- pristine Cu(111), C atom (bonded to 3 H and N; one of 8 alike) of intact adsorbed Ge(NMe2)4, coverage 1.14 per nm²: RPBE ΔSCF on r2SCAN+rVV10 geometries (remark: not checked against measurements; the hole is probably overscreened in this small cell) core-level C 1s binding-energy shift (relative to C bonded to 3 H and N in gaseous Ge(NMe2)4, after adding the adsorbate-free surface's work function) -0.50 eV
- Si(100)-(2×1), with one Cl on each dimer atom, C atom (in C4H11N; bonded to 3 C and N) of reacted tBuNH2 (bonded to the surface, from which Cl came loose), coverage 0.85 per nm²: HSE06 ΔSCF on r2SCAN+rVV10 geometries (remark: not checked against measurements; other products may be lower) core-level C 1s binding-energy shift (relative to C bonded to N and 3 C in gaseous tBuNH2) 0.66 eV
- low-cristobalite SiO$_2$ (101) facet carrying trimethylsilyloxy groups at 2.4/nm² and OH at 2.4/nm², C atom (in a molecule with no bond to the surface; bonded to 3 H and N; one of 4 alike) of intact adsorbed Mo(NtBu)2(NMe2)2, coverage 0.61 per nm²: r2SCAN ΔSCF on r2SCAN+rVV10 geometries (remark: not checked against measurements; one of several forms of this termination) core-level C 1s binding-energy shift (relative to C bonded to 3 H and N in gaseous Mo(NtBu)2(NMe2)2) -0.85 eV, initial-state part of the C 1s shift (relative to C bonded to 3 H and N in gaseous Mo(NtBu)2(NMe2)2) -0.07 eV, final-state (screening) part of the C 1s shift (relative to C bonded to 3 H and N in gaseous Mo(NtBu)2(NMe2)2) -0.78 eV
- HfO$_2$(-111) (monoclinic, hydroxylated, 2.3 terminal OH + 2.3 bridging OH + 2.3 H$_2$O per nm²), C atom (in C2H6Al; bonded to 3 H and Al; C-Al 1.96 Å) of the adsorbed product of the step O-H* + AlMe3 → O-AlMe2* + CH4, coverage 0.76 per nm²: HSE06 ΔSCF on r2SCAN+rVV10 geometries (remark: not checked against measurements; the product may have lower forms) core-level C 1s binding-energy shift (relative to C bonded to 3 H and Al in gaseous AlMe3) -1.39 eV
- hydroxyl-terminated α-Al$_2$O$_3$(0001) at a bridging OH coverage of 15.3 nm⁻², C atom (in C10H14IrO4; bonded to O and 2 C; C-O 1.25 Å, C-C 1.42 to 1.52 Å; one of 2 alike) of the adsorbed product of the step O-H* + Ir(acac)3 → O-Ir(acac)2* + Hacac, coverage 0.73 per nm²: HSE06 ΔSCF on r2SCAN+rVV10 geometries (remark: not checked against measurements; the product may have lower forms) core-level C 1s binding-energy shift (relative to C bonded to O and 2 C in gaseous Ir(acac)3) -1.35 eV
- bare Ge(100), with buckled dimers (p(2×2)), C atom (in C3H8N; bonded to 3 H and N) of the adsorbed product of the step Hf(NEtMe)4 → Hf(NEtMe)3* + NEtMe*, coverage 0.78 per nm²: r2SCAN ΔSCF on r2SCAN+rVV10 geometries (remark: not checked against measurements; the product may have lower forms) core-level C 1s binding-energy shift (relative to C bonded to 3 H and N in gaseous Hf(NEtMe)4, a mean over 4 such atoms) -0.62 eV, initial-state part of the C 1s shift (relative to C bonded to 3 H and N in gaseous Hf(NEtMe)4, a mean over 4 such atoms) 0.89 eV, final-state (screening) part of the C 1s shift (relative to C bonded to 3 H and N in gaseous Hf(NEtMe)4, a mean over 4 such atoms) -1.51 eV
- nitrided SiO2 on the polar faces of 4H-SiC, C atom (bonded to 3 Si at 1.83 to 1.85 Å and 1 Al at 1.91 Å; bonded to the added Al; 4.0 Å into the 4H-SiC from the interface at the Si face (0001) of 4H-SiC) at Al on Si's site with added H (charge 0; 1.5 Å into the 4H-SiC from the interface at the Si face (0001) of 4H-SiC) in a stack: HSE06 ΔSCF (remark: atoms' shifts narrowly missed their lab check; one small model of the interface) core-level C 1s binding-energy shift (relative to the mean line inside the 4H-SiC without the defect) -0.73 eV
- pristine Co(0001), C atom (bonded to H and 2 C, and to 2 Co of the surface) of intact adsorbed benzotriazole, coverage 1.19 per nm²: r2SCAN ΔSCF on r2SCAN+rVV10 geometries (remark: not checked against measurements) core-level C 1s binding-energy shift (relative to C bonded to H and 2 C in gaseous benzotriazole, 1.38 and 1.40 Å from its heavy neighbours, after adding the adsorbate-free surface's work function) -0.70 eV, initial-state part of the C 1s shift (relative to C bonded to H and 2 C in gaseous benzotriazole, 1.38 and 1.40 Å from its heavy neighbours, after adding the adsorbate-free surface's work function) 2.13 eV, final-state (screening) part of the C 1s shift (relative to C bonded to H and 2 C in gaseous benzotriazole, 1.38 and 1.40 Å from its heavy neighbours, after adding the adsorbate-free surface's work function) -2.83 eV
- hydroxylated anatase TiO2(001), with 4.7 terminal OH per nm², C atom (in C9H24N3Ti; bonded to 3 H and C; one of 3 alike) of the adsorbed product of the step O-H* + Ti(NEtMe)4 → O-Ti(NEtMe)3* + HNEtMe, coverage 0.78 per nm²: HSE06 ΔSCF on r2SCAN+rVV10 geometries (remark: not checked against measurements; the real surface's full reconstruction is left out; the product may have lower forms) core-level C 1s binding-energy shift (relative to C bonded to 3 H and C in gaseous Ti(NEtMe)4) -0.19 eV
- fluorinated wurtzite ZnO(10-10), with 11.9 F per nm², C atom (in C5H7O2; bonded to H and 2 C) of reacted acetylacetone (enol) (split into C5H7O2 (on Zn) and H (on O)), coverage 0.75 per nm²: r2SCAN ΔSCF on r2SCAN+rVV10 geometries (remark: not checked against measurements; the surface is metastable, as it has a lower form; other products may be lower) core-level C 1s binding-energy shift (relative to C bonded to H and 2 C in gaseous Hacac) 0.30 eV, initial-state part of the C 1s shift (relative to C bonded to H and 2 C in gaseous Hacac) 1.54 eV, final-state (screening) part of the C 1s shift (relative to C bonded to H and 2 C in gaseous Hacac) -1.24 eV
- hydroxylated monoclinic ZrO$_2$ (-111) facet with 4.5 μ-OH groups per nm², C atom (bonded to 2 H and 2 C; one of 2 alike) of intact adsorbed butanal, coverage 0.75 per nm²: HSE06 ΔSCF on r2SCAN+rVV10 geometries (remark: not checked against measurements; a bond of the surface opens) core-level C 1s binding-energy shift (relative to C bonded to 2 H and 2 C in gaseous butanal, a mean over 2 such atoms) -1.32 eV
- Ir(111)-(2×2) with 0.25 ML of O in fcc sites, C atom (in CO; bonded to O, and to O and Ir of the surface) of reacted dicobalt hexacarbonyl tert-butylacetylene (split into C10H10Co2O4 (on Ir), CO (on Ir and O) and CO2 (with O from the slab, with no bond to the surface)), coverage 0.98 per nm²: PBEsol ΔSCF on r2SCAN+rVV10 geometries (remark: not checked against measurements; other products may be lower) core-level C 1s binding-energy shift (relative to C bonded to O and Co in gaseous CCTBA, a mean over 6 such atoms, after adding the adsorbate-free surface's work function) -1.22 eV